DFT results

DFT-r2SCAN gives Zn segregated at the Σ3 (112)[1-10] symmetric tilt grain boundary in fcc Ir (replacing Ir at the most open boundary site, coverage of one solute atom per 0.72 nm²) (remark: this method missed its lab check) a segregation energy from a substitutional site in bulk Ir (negative if bound) of -0.09 eV.